We ran PBE on trigonal HfZr₂O₆ (space group No. 164) (at p = 10 GPa) and found that its lowest optical phonon frequency at Γ (imaginary shown as negative) is 98.64 1/cm.
We ran PET-OMat-S (machine-learned potential) on rhombohedral HgCdSTe (space group No. 160) and found that its lowest optical phonon frequency at Γ (imaginary shown as negative) is 16.31 1/cm.
When tetragonal TlCr₂ (space group No. 139) is calculated with LDA, the lowest optical phonon frequency at Γ (imaginary shown as negative) is 123.0 1/cm.
We ran LDA on trigonal GaInNAs (space group No. 156) and found that its lowest optical phonon frequency at Γ (imaginary shown as negative) is 37.81 1/cm.
We ran PBE on tetragonal ordered Zr₀.₅Hf₀.₅O₂ (space group No. 115) (-1% (001) biaxial strain) and found that its lowest optical phonon frequency at Γ (imaginary shown as negative) is 79.86 1/cm.
When InGaPAs (space group Pmm2) is calculated with PBEsol, the lowest optical phonon frequency at Γ (imaginary shown as negative) is 67.07 1/cm.
We ran MACE-MPA-0 (machine-learned potential) on Li2OsFeN6 (space group R-3) and found that its lowest optical phonon frequency at Γ (imaginary shown as negative) is -146.6 1/cm.
When Ni6Al2BiSb (space group Pmm2) is calculated with MACE-MPA-0 (machine-learned potential), the lowest optical phonon frequency at Γ (imaginary shown as negative) is 33.86 1/cm.
We ran PBEsol on hexagonal Be₃Na₂S₄ (space group No. 187) (+2.4% biaxial strain in (0001), no Poisson relaxation) and found that its lowest optical phonon frequency at Γ (imaginary shown as negative) is 71.26 1/cm, its ⟨ε∞⟩ is 3.776, its directionally averaged long-wavelength refractive index is 1.943 and its birefringence (ne − no) is -0.324.
We ran r²SCAN on cubic InPdY (space group No. 216) and found that its lowest optical phonon frequency at Γ (imaginary shown as negative) is 109.1 1/cm.
We ran PET-MAD-S 1.6 (machine-learned potential) on TiHfCN (space group P4/mmm) (+1% biaxial strain in the (001) plane) and found that its lowest optical phonon frequency at Γ (imaginary shown as negative) is 194.9 1/cm.
When InGa3Se3S (space group P3m1) (+4.5% uniaxial strain along [1-100], other dimensions held) is calculated with PET-MAD-S 1.6+D3(BJ) (machine-learned potential), the lowest optical phonon frequency at Γ (imaginary shown as negative) is 17.58 1/cm.
We ran rev-vdW-DF2 on AuCu3-type Pd₃La and found that its lowest optical phonon frequency at Γ (imaginary shown as negative) is 93.16 1/cm.
We ran PET-OMat-S (machine-learned potential) on Sr2MnFeO6 (space group P4/mmm) and found that its lowest optical phonon frequency at Γ (imaginary shown as negative) is 107.2 1/cm.
When CsBaClI2 (space group P4/mmm) is calculated with MACE-MPA-0 (machine-learned potential), the lowest optical phonon frequency at Γ (imaginary shown as negative) is -33.30 1/cm.
We ran SevenNet-0 (machine-learned potential) on orthorhombic TiTaHfN₃ (space group No. 44) and found that its lowest optical phonon frequency at Γ (imaginary shown as negative) is -49.17 1/cm.
We ran SevenNet-0 (machine-learned potential) on Al2InGaO6 (space group P-6m2) and found that its lowest optical phonon frequency at Γ (imaginary shown as negative) is -214.8 1/cm.
We ran LDA on 4H-Ge (space group No. 194) (+0.75% (0001) biaxial strain) and found that its lowest optical phonon frequency at Γ (imaginary shown as negative) is 49.94 1/cm.
When Bi2TaSbO8 (space group Cm) is calculated with SevenNet-0 (machine-learned potential), the lowest optical phonon frequency at Γ (imaginary shown as negative) is 35.22 1/cm.
When a 2D slab of GaInSSe (biaxial in-plane strain ε = -0.75%) is calculated with PBEsol, the lowest optical phonon frequency at Γ (imaginary shown as negative) is 51.11 1/cm.
When CuAu-I ordered In₀.₅Ga₀.₅As (+0.75% (001) biaxial strain) is calculated with PET-MAD-S 1.6 (machine-learned potential), the lowest optical phonon frequency at Γ (imaginary shown as negative) is 67.36 1/cm.
We ran PET-MAD-S 1.6 (machine-learned potential) on Li2Ag (space group P6/mmm) and found that its lowest optical phonon frequency at Γ (imaginary shown as negative) is -123.7 1/cm.
We ran PET-OMat-S (machine-learned potential) on orthorhombic MoW₂Si₆ (space group No. 21) (+1.2% (100) biaxial strain) and found that its lowest optical phonon frequency at Γ (imaginary shown as negative) is 135.2 1/cm.
When trigonal GaIn₂PAs₂ (space group No. 156) (+2% uniaxial deformation along [0001]) is calculated with SevenNet-l3i5 (machine-learned potential), the lowest optical phonon frequency at Γ (imaginary shown as negative) is 53.19 1/cm.